Calculated properties

DFT (PBEsol) predicts that the hexagonal Mn₄AlC₂As (112̄0) surface (No. 187) (5.8 Å slab) has a mean distance to the nearest neighbour of 2.037 Å, a distance between the film's outermost nuclei of 5.196 Å and a shortest distance between two atoms of 1.851 Å. hybrid DFT (HSE06) predicts that a P dopant on a S site in rhombohedral Y₈CTe₃S₃ (No. 166) (sublattice concentration 1/6) has a density of states within about 0.4 eV of the Fermi level of 0.392 states/eV per atom. DFT (LDA) predicts that a Sn dopant on an In site in hexagonal Mg₂RuIn (No. 194) (sublattice concentration 1/8) (remark: doubtful: it includes the strain energy of another functional's geometry) has a substitution energy of -0.42 eV. DFT (r2SCAN) predicts that a Hf dopant on a Ta site (next to 2 Ta and 6 W) in orthorhombic Ta₃W₁₃ (No. 38) (sublattice concentration 1/6) has a lattice constant a of 6.386 Å, a lattice constant b of 9.026 Å, a lattice constant c of 9.041 Å, a mean distance from the doped site to its 8 nearest neighbours of 2.803 Å and a change in volume per atom of 0.367 %. hybrid DFT (HSE06) predicts that orthorhombic V₁₆ON (No. 65) has an energy of formation of -0.48 eV/atom. OFR2 predicts that Pb substituting for As in Cu3AsS4 (P-43m) (1 in 4) has a density of states within about 0.4 eV of the Fermi level of 0.427 states/eV per atom. hybrid DFT (HSE06) predicts that orthorhombic LaPtNi₄ (No. 65) has a density of states within about 0.4 eV of the Fermi level of 0.314 states/eV per atom, a spin polarisation near the Fermi level of -24.85 % and a largest spin moment on one atom of 0.820 μB. vdW-DF3-opt1 gives Pd5Au2Zn2 (C2/m) a density of states within about 0.2 eV of the Fermi level of 0.444 states/eV per atom. DFT (PBEsol) predicts that rhombohedral Mg₄Pd₃Au (No. 166) has a bulk modulus of 102 GPa. hybrid DFT (HSE06) predicts that the hexagonal Cu₃Sn (101̄0) surface (No. 194) (14.3 Å slab) (remark: doubtful: it includes the strain energy of another functional's geometry) has a surface energy of 0.97 J/m2. r2SCAN+rVV10 gives the (010) surface of SrSbO2Cl (P21/m) (4.2 Å film) a calculated smallest direct gap of 3.175 eV. DFT (r2SCAN) predicts that a neutral Y self-interstitial in hexagonal LaYSc₆ (No. 187) (24-site supercell) has a largest shift of a host atom of 3.193 Å. hybrid DFT (HSE06) predicts that the monoclinic BaN₃Cl (010) surface (No. 11) (8.9 Å slab) has a mean distance to the nearest neighbour of 1.858 Å, a distance between the film's outermost nuclei of 7.264 Å and a shortest distance between two atoms of 1.154 Å. SG4 gives Sb substituting for Sn in GeSi5C5Sn (Pm) (1 in 4) (remark: doubtful: it includes the strain energy of another functional's geometry) a substitution energy of 1.09 eV. hybrid DFT (HSE06) gives the rhombohedral RuPt₂Al₄ (0001) surface (No. 166) (13.7 Å slab) a density of states within about 0.2 eV of the Fermi level of 0.327 states/eV per atom. DFT (PBEsol) gives rhombohedral Cs₂K₂CdP₂ (No. 166) (remark: doubtful) a mean electronic relative permittivity of 5.200 and a long-wavelength refractive index (mean over directions) of 2.280.